DFT results

compound & space group & functional & result & experiment \\
\hline
NiCo2Fe3 & P4/mmm, no. 123 & PET-OMat-S (machine-learned potential) & arithmetic mean of the Voigt and Reuss shear moduli 36.16 GPa; E_Hill 101.0 GPa; stiffness matrix element C11 171.7 GPa; stiffness matrix element C12 170.9 GPa; stiffness matrix element C13 150.7 GPa; stiffness matrix element C33 184.4 GPa & - \\
CdZnHg3SeTe4 & Cm, no. 8 & PET-OMat-S (machine-learned potential) & arithmetic mean of the Voigt and Reuss shear moduli 15.10 GPa; E_Hill 39.78 GPa; highest Γ-point phonon frequency of the simulation cell 167.4 1/cm; ΔE_mix vs. Cm Hg3Zn2SeTe4 and Cm Hg3Cd2SeTe4 -2.612 meV per atom; Poisson's ratio νH in the Hill approximation 0.317; polycrystalline longitudinal sound velocity 2.901 km s⁻¹ & - \\
NbTaLi2O6 & R3, no. 146 & r²SCAN & arithmetic mean of the Voigt and Reuss shear moduli 79.38 GPa; E_Hill 196.6 GPa; ΔE_mix vs. R3c LiTaO3 and R3c LiNbO3 1.968 meV per atom; Poisson's ratio νH in the Hill approximation 0.238; polycrystalline longitudinal sound velocity 6.183 km s⁻¹; speed of sound (shear waves, polycrystal) 3.624 km s⁻¹ & - \\
Sc2YN3 & I4/mmm, no. 139 & SevenNet-l3i5 (machine-learned potential) & arithmetic mean of the Voigt and Reuss shear moduli 122.3 GPa; E_Hill 296.7 GPa; stiffness matrix element C11 337.2 GPa; stiffness matrix element C12 84.25 GPa; stiffness matrix element C13 94.12 GPa; stiffness matrix element C33 333.0 GPa & - \\
Hg2SSe & P3m1, no. 156 & PBEsol & arithmetic mean of the Voigt and Reuss shear moduli 14.42 GPa; E_Hill 39.83 GPa; stiffness matrix element C11 75.96 GPa; stiffness matrix element C12 48.72 GPa; stiffness matrix element C13 40.63 GPa; stiffness matrix element C33 88.74 GPa & - \\
Ca2Mg4AsN3 & Cm & PBE & arithmetic mean of the Voigt and Reuss shear moduli 44.11 GPa; E_Hill 111.0 GPa; highest Γ-point phonon frequency of the simulation cell 487.4 1/cm; ΔE_mix vs. P-3m1 CaMg2N2 and P-3m1 CaMg2As2 140.6 meV per atom; Poisson's ratio νH in the Hill approximation 0.259; polycrystalline longitudinal sound velocity 6.636 km s⁻¹ & - \\
Hf2ZrS6 & C2/m & PET-OMAD-S+D3(BJ) (machine-learned potential) & arithmetic mean of the Voigt and Reuss shear moduli 32.91 GPa; E_Hill 80.85 GPa & - \\
Sr4H3F5 & P-43m & PET-MAD-S 1.6 (machine-learned potential) & arithmetic mean of the Voigt and Reuss shear moduli 33.57 GPa; E_Hill 84.61 GPa; highest Γ-point phonon frequency of the simulation cell 928.7 1/cm; ΔE_mix vs. Fm-3m SrF2 and Fm-3m SrH2 -2.015 meV per atom; Poisson's ratio νH in the Hill approximation 0.260; polycrystalline longitudinal sound velocity 5.194 km s⁻¹ & - \\
BPC2 & P222_1, no. 17 & PET-OMat-S (machine-learned potential) & arithmetic mean of the Voigt and Reuss shear moduli 247.3 GPa; E_Hill 554.4 GPa & - \\
B3 silver monobromide & - & PBEsol & arithmetic mean of the Voigt and Reuss shear moduli 3.89 GPa; E_Hill 11.27 GPa; stiffness matrix element C11 39.02 GPa; stiffness matrix element C12 35.25 GPa; stiffness matrix element C44 6.29 GPa; Poisson's ratio νH in the Hill approximation 0.449 & AgBr (Fm-3m): shear modulus 8.7 GPa (treated as isotropic solid), Young's modulus 24.7 GPa; AgBr (rock salt, Fm-3m): Poisson's ratio 0.398 (298 K, Hill average of single-crystal constants, ultrasonic pulse) \\
WGeSi & Cmmm, no. 65 & MACE-MPA-0 (machine-learned potential) & arithmetic mean of the Voigt and Reuss shear moduli 162.3 GPa; E_Hill 393.9 GPa & - \\
Cd4HgTe5 & I-4 & PET-MAD-S 1.6 (machine-learned potential) & arithmetic mean of the Voigt and Reuss shear moduli 9.35 GPa; E_Hill 25.89 GPa; stiffness matrix element C11 47.30 GPa; stiffness matrix element C12 30.59 GPa; stiffness matrix element C13 34.25 GPa; stiffness matrix element C33 43.43 GPa & - \\